Calculated properties

We ran transition-state theory on r²SCAN+rVV10 on the reaction CoCp(CO)2 → Co(C5H5)(CO)* + CO* (CoCp(CO)2 = dicarbonyl(cyclopentadienyl)cobalt) on clean Co(0001) (A = 0.84 nm², P = 10 Pa) (remark: this method missed its lab check on sticking probabilities; with estimated vibrations) and found that its common logarithm of the net per-site reaction rate in s⁻¹ at 150 °C, competition from other reactions ignored is 4.3, its common logarithm of the net per-site reaction rate in s⁻¹ at 250 °C, competition from other reactions ignored is 4.2, its common logarithm of the net per-site reaction rate in s⁻¹ at 350 °C, competition from other reactions ignored is 4.1 and its common logarithm of the net per-site reaction rate in s⁻¹ at 450 °C, competition from other reactions ignored is 3.9.
When the reaction Ru(tmm)(CO)3 → Ru(tmm)(CO)2* + CO* (Ru(tmm)(CO)3 = tricarbonyl(trimethylenemethane)ruthenium) at a full inhibitor layer of butylsilane (bound by SiH3(nBu) → SiC4H10* + H2; 6.3 per nm²) on clean Ru(0001) (surface cell area 1.57 nm²) is calculated with rev-vdW-DF2//r²SCAN+rVV10 (remark: not checked against measurements; from a constrained structure, not a true saddle; other bonds change too; the inhibitors move aside, over an unknown barrier; the reference layer relaxed to a lower form), the transition-state energy referenced to the reactants at infinite separation is 6.79 eV, the energy barrier with respect to the adsorbed state is 7.10 eV and the transition-state energy difference between the inhibited and uninhibited surfaces (inhibited − uninhibited, each at its best site) is 10.13 eV.
When the reaction O-H* + Hf(MeCp)2Me(OMe) → O-Hf(MeCp)2Me* + MeOH (Hf(MeCp)2Me(OMe) = methoxo(methyl)bis(methylcyclopentadienyl)hafnium) on Si(100)-(2×1), with one OH and one H on each dimer, and every OH on the same side of the row (1.18 nm² cell, gas at 10 Pa) is calculated with transition-state theory on HSE06-D3(BJ)//r²SCAN+rVV10 (remark: r2SCAN+rVV10 missed its lab check on sticking probabilities), the activation energy for reaction out of the adsorbed state from the Arrhenius equation at 250 °C is 0.38 eV, the log10[k(250 °C)/s⁻¹] for the adsorbed precursor state reacting is 7.9, the log10(k$_{rev}$/s⁻¹) at 250 °C is 5.9 and the log10 of the reactive sticking coefficient at 250 °C is -2.6.
When MoO2Cl2 adsorbed on a full inhibitor layer of butanethiol (bound by BuSH + OH* → C4H9S* + H2O; 3.0 per nm²) on hydroxylated m-ZrO$_2$($\bar{1}$11) surface (4.5 bridging OH/nm²) (surface cell area 1.33 nm²) is calculated with r²SCAN+rVV10 (remark: not checked against measurements), the molecular adsorption energy, E(surface + molecule) − E(surface) − E(molecule) is -2.13 eV.
When the reaction HfCl4 → HfCl3* + Cl* (opening one of the surface's Si-Si bonds) on Si$_{0.5}$Ge$_{0.5}$(100) with OH on the Si end and H on the Ge end of each dimer, placed on alternate sides of the row (A = 1.22 nm², P = 10 Pa) is calculated with transition-state theory on HSE06-D3(BJ)//r²SCAN+rVV10 (remark: r2SCAN+rVV10 missed its lab check on sticking probabilities; a lower path may exist; one random arrangement of the alloy; with estimated vibrations), the log10[k(250 °C)/s⁻¹] for the adsorbed precursor state reacting is -13.4.
When bis(cyclopentadienyl)ruthenium adsorbed on amorphous MoO$_3$ with 4.1 OH/nm² (model of the native oxide on Mo) (A = 1.46 nm², P = 10 Pa) is calculated with transition-state theory on optB88-vdW//r²SCAN+rVV10 (remark: not checked against measurements; a structure isn't fully relaxed; an electron probably moves on adsorption; its electronic state is in doubt; one patch of a glass that a learned potential made; the adsorbed molecule is an ion), the log10 θ$_{eq}$ of the intact molecule at 250 °C, neglecting reactions is -1.4.
When the reaction Ru(C5H5)* + H2 → RuH(C5H5)* + H* (with that H on an atom that held the fragment) on a-Al$_2$O$_3$, 7.2 OH·nm⁻², with O-Ru(C$_5$H$_5$)* from ruthenocene (O-H* + RuCp2 → O-Ru(C$_5$H$_5$)* + CpH) (surface cell area 1.11 nm²) is calculated with HSE06-D3(BJ)//r²SCAN+rVV10 (remark: not checked against measurements; a bond of the adsorbed molecule is much longer than in the gas; one patch of a glass that a learned potential made; the slab has a lower form), the energy barrier with respect to the adsorbed state is 1.00 eV.
When the reaction MoO2Cl2 → MoOCl2* + O* at a full inhibitor layer of hexanethiol (bound by HexSH → C6H13S* + ½ H2; 5.9 per nm²), less one molecule per cell, on clean Mo(110) (A = 1.54 nm², P = 10 Pa) is calculated with transition-state theory on rev-vdW-DF2//r²SCAN+rVV10 (remark: not checked against measurements; from a constrained structure, not a true saddle; the adsorbed precursor is ionized, so this holds only at about one per cell; the inhibitors move aside, over an unknown barrier; the reference layer relaxed to a lower form; the top may be a constrained point on the way into the layer; with estimated vibrations), the activation energy for reaction out of the adsorbed state from the Arrhenius equation at 400 °C is 0.66 eV and the log10[k(400 °C)/s⁻¹] for the adsorbed precursor state reacting is 7.2.
When the reaction Ru(C6H6)(chd) → Ru(C6H6)* + chd (Ru(C6H6)(chd) = (benzene)(1,3-cyclohexadiene)ruthenium) on TiN(111) surface with a full O monolayer at bulk-continuation N sites, one in three O present as O-H (surface cell area 0.93 nm²) is calculated with r²SCAN+rVV10 (remark: not checked against measurements; a structure isn't fully relaxed), the final-state energy with products adsorbed, relative to reactants at infinite separation is 0.90 eV and the desorption energy E$_{des}$ of the gas-phase product is 0.54 eV.
When the reaction C4H9S* → C4H8 + SH* at a full inhibitor layer of butanethiol (bound by BuSH → C4H9S* + ½ H2; 5.6 per nm²) on bare Cu(110) (1.08 nm² cell) is calculated with r²SCAN+rVV10 (remark: this method missed its lab check on layers' densities and losses; other bonds change too), the E$_a$ is 1.62 eV.
When H2O adsorbed on a full inhibitor layer of pivalic acid (bound by tBuCOOH + OH* → C5H9O2* + H2O; 3.3 per nm²) on amorphous HfO2 with 6.7 OH per nm² (1.19 nm² cell) is calculated with transition-state theory on rev-vdW-DF2//r²SCAN+rVV10 (remark: r2SCAN+rVV10 missed its lab check on layers' densities and losses; includes a rearrangement of the surface; one patch of a glass that a learned potential made), the Arrhenius parameter E$_a$ of molecular desorption at 250 °C is 0.71 eV, the lg(k$_{des}$/s⁻¹), molecular desorption, T = 150 °C is 8.2, the lg(k$_{des}$/s⁻¹), molecular desorption, T = 250 °C is 9.9, the lg(k$_{des}$/s⁻¹), molecular desorption, T = 350 °C is 11.0 and the lg(k$_{des}$/s⁻¹), molecular desorption, T = 450 °C is 11.7.
We ran transition-state theory on optB88-vdW//r²SCAN+rVV10 on tricarbonyl(trimethylenemethane)ruthenium adsorbed on a full inhibitor layer of butylphosphonic acid (bound by BuPO3H2 → PC4H10O3* + ½ H2; 4.8 per nm²) on clean Pt(111) (A = 1.67 nm², P = 10 Pa) (remark: not checked against measurements; with estimated vibrations) and found that its log10 θ$_{eq}$ of the intact molecule at 250 °C, neglecting reactions is -10.0.